| crystal | symmetry | system | theory | remark | result |
|---|---|---|---|---|---|
| Be<sub>2</sub>C<sub>3</sub> | Pnnm | uniaxially strained by +2.4% along [010] | r²SCAN | - | ε<sub>s</sub> 14 |
| ZnSnP2 | P-4m2 | +2% biaxial strain in the (001) plane | vdW-DF3-opt1 | - | V/N 23 Å³/atom |
| Cd3Hg2Se5 | R3m | - | PET-OMAD-S+D3(BJ) (machine-learned potential) | - | lowest ω<sub>opt</sub>(Γ) (< 0 if imaginary) 15.75 1/cm |
| Sr3TaVO8 | R3m | - | HSE | doubtful | m<sub>e</sub>* 4.24 mₑ |